compound; system; method; remark; result
Ga DB (Sb_2O back-bonded) near Al₂O₃/GaSb(001) with Ga termination; 0.2 Å into the GaSb from interface 1, the upper cation-terminated (001) face of GaSb against Al2O3, total charge 0, reaction: Ga• + H2 → Ga-H + H; HSE06; "one path at one site in one model; the released atom ends up bonded, not free; the products have a lower arrangement; not checked against measurements"; energy of the final state relative to the neutral dangling bond alone and H2 in the gas 0.71 eV
Ga3≡N• dangling bond near the HfO₂/GaN(0001) interface; 1.1 Å into the GaN from interface 2, the N face, (000-1), of GaN against HfO2, total charge 0, reaction: N• + H2 → N-H + H; RPBE; "one path at one site in one model; the released atom ends up bonded, not free; not checked against measurements"; "energy of the final state relative to the neutral dangling bond alone and H2 in the gas 0.26 eV; reaction energy from separated reactants to separated products 0.27 eV"
C dangling bond (three Si back bonds) near the interface of SiO₂ with the polar faces of 4H-SiC; 0.8 Å into the 4H-SiC from interface 2, the C face, (000-1), of 4H-SiC against SiO2, total charge 0, reaction: C• + H2 → C-H + H; HSE06; "one path at one site in one model; the products have a lower arrangement; this method missed its lab check"; energy of the final state relative to the neutral dangling bond alone and H2 in the gas 0.53 eV
a Ga dangling bond (backed by three N) near the interface of Al2SiO5 on GaN(0001); 0.9 Å into the GaN from interface 1, the Ga face, (0001), of GaN against Al2SiO5, total charge 0, reaction: Ga• + H2 → Ga-H + H; RPBE; "one path at one site in one model; the end was held apart, and is no minimum; the released atom ends up bonded, not free; not checked against measurements"; energy of the final state relative to the neutral dangling bond alone and H2 in the gas 1.95 eV
Ga dangling bond back-bonded to three N atoms near the interface of Si₃N₄ on the polar faces of Al₀.₂₅Ga₀.₇₅N; 0.6 Å into the Al0.25Ga0.75N from interface 1, the metal face, (0001), of Al0.25Ga0.75N against Si3N4, total charge 0, reaction: Ga• + H2 → Ga-H + H; HISS; "one path at one site in one model; the released atom ends up bonded, not free; an end point may not be fully relaxed; not checked against measurements"; "energy of the final state relative to the neutral dangling bond alone and H2 in the gas 1.04 eV; reaction energy from separated reactants to separated products 0.95 eV"
near-interface N dangling bond back-bonded to two Si and one Ga for Si₃N₄ on polar GaN faces; 1.1 Å into the amorphous Si3N4 from interface 1, the Ga face, (0001), of GaN against Si3N4, total charge 0, reaction: N• + H2 → N-H + H; RPBE; "one path at one site in one model; the released atom ends up bonded, not free; the products have a lower arrangement; not checked against measurements"; energy of the final state relative to the neutral dangling bond alone and H2 in the gas 1.37 eV
N dangling bond (backed by three Ga) near the interface of SiO₂ on the polar faces of GaN; 1.0 Å into the GaN from interface 2, the N face, (000-1), of GaN against SiO2, total charge 0, reaction: N• + H2 → N-H + H; r2SCAN+rVV10; "one path at one site in one model; the products have a lower arrangement; not checked against measurements"; energy of the final state relative to the neutral dangling bond alone and H2 in the gas 0.06 eV
SiO₂ on biaxially strained Si₀.₇₅Ge₀.₂₅(110) (in-plane lattice constant of Si); Si dangling bond (backed by three Si, a centre of the Pb family) near the interface, 0.9 Å into the Si0.75Ge0.25 from interface 1, total charge 0, reaction: Si• + H2 → Si-H + H; r2SCAN+rVV10; "one path at one site in one model; the released atom ends up bonded, not free; the products have a lower arrangement; the same calculation in HSE06 missed its lab check"; energy of the final state relative to the neutral dangling bond alone and H2 in the gas 0.31 eV
near-interface Si dangling bond with three O back-bonds at SiO₂/Si(110); 4.3 Å into the amorphous SiO2 from interface 2, total charge 0, reaction: Si• + H2 → Si-H + H; HISS; "one path at one site in one model; the products have a lower arrangement; the same calculation in HSE06 missed its lab check"; energy of the final state relative to the neutral dangling bond alone and H2 in the gas 0.43 eV
an N dangling bond (backed by three Ga) near the interface of Al2O3 on GaN(0001); 1.1 Å into the GaN from interface 2, the N face, (000-1), of GaN against Al2O3, total charge 0, reaction: N• + H2 → N-H + H; r²SCAN; "one path at one site in one model; the released atom ends up bonded, not free; not checked against measurements"; "energy of the final state relative to the neutral dangling bond alone and H2 in the gas -0.16 eV; reaction energy from separated reactants to separated products -0.12 eV"
Si dangling bond back-bonded to three C atoms near the Al₂O₃/4H-SiC(0001) interface; 0.9 Å into the 4H-SiC from interface 1, the Si face, (0001), of 4H-SiC against Al2O3, total charge 0, reaction: Si• + H2 → Si-H + H; HISS; "one path at one site in one model; the end was held apart, and is no minimum; the same calculation in HSE06 missed its lab check"; energy of the final state relative to the neutral dangling bond alone and H2 in the gas 1.13 eV
a Si dangling bond (backed by three Si) near the interface of Si2N2O on Si(001); 1.0 Å into the Si from interface 2, total charge 0, reaction: Si• + H2 → Si-H + H; LC-ωPBE; "one path at one site in one model; the released atom ends up bonded, not free; an end point may not be fully relaxed; the path dips below its end; the same calculation in HSE06 missed its lab check"; energy of the final state relative to the neutral dangling bond alone and H2 in the gas 0.59 eV